First-principles data

| formula | symmetry | system | method | remark | result | experiment |
|---|---|---|---|---|---|---|
| LiBa2AgAs2 | P-6m2, #187 | - | LDA | - | effective mass of electrons 0.35 m0 | - |
| Rb2ThAu2Te4 | C2/m | - | r²SCAN | doubtful | mean electronic dielectric constant ε_∞ 6.567; orientationally averaged refractive index in the long-wavelength limit 2.563 | - |
| ringwoodite (dimagnesium silicate) | - | (001) plane strained biaxially by -3.6% | r2SCAN+D3(BJ) | - | lowest zone-centre optic mode frequency (negative when imaginary) 204.8 cm^-1; mean electronic dielectric constant ε_∞ 2.882; orientationally averaged refractive index in the long-wavelength limit 1.698; refractive index difference n_e − n_o 0.025 | unstrained Mg2SiO4 (forsterite): refractive index 1.67 (at 589 nm, single value for birefringent crystal); unstrained Mg2SiO4 (forsterite, Pnma): size of the birefringence 0.035 (at 589 nm, gamma minus alpha) |
| TaCuGeSi | P4/nmm, #129 | - | PBEsol | - | B_0 172 GPa | - |
| MnHfF6 | R-3, #148 | - | HSE06 | - | largest single-site spin moment (m_max) 4.492 Bohr magnetons | - |
| Ag4Al | I4/m, #87 | - | PET-OMAD-S (machine-learned potential) | - | stiffness matrix element C44 60.06 GPa; highest Γ-point phonon frequency of the simulation cell 245.4 cm^-1; VRH Poisson's ratio 0.410; polycrystalline longitudinal elastic wave velocity v_l 3.853 km/s; isotropic aggregate V_S 1.504 km/s; elastic Debye temperature θ_D 200.4 K | - |
| YIrZn | Cmcm, #63 | - | r²SCAN | - | formation energy from the elements -0.74 eV/atom | - |
| lead polonide (PbPo) | F-43m, #216 | - | r2SCAN+rVV10+SOC | - | formation energy from the elements 0.02 eV/atom | - |
| IrAsTe | Pmn21 | +2% biaxial strain in the (100) plane, other dimensions held | SevenNet-0 (machine-learned potential) | - | lowest zone-centre optic mode frequency (negative when imaginary) 53.27 cm^-1 | - |
| LuPt2Si2 | I4/mmm, #139 | at the lattice parameters of LuCr2Si2 | HSE06 | - | computed VBM–CBM gap 0.00 eV | - |
| CaInO6I | P312 | - | HSE06 | - | formation energy from the elements -1.43 eV/atom | - |
| Ba3MgO | Pm-3m, #221 | - | PBEsol | - | density of states N(E) averaged over approximately E_F ± 0.2 eV 1.016 states/eV per atom; Hill shear modulus 12.90 GPa; modulus of elasticity (Hill average) 33.79 GPa; stiffness matrix element C11 38.46 GPa; stiffness matrix element C12 25.13 GPa; stiffness matrix element C44 20.04 GPa | - |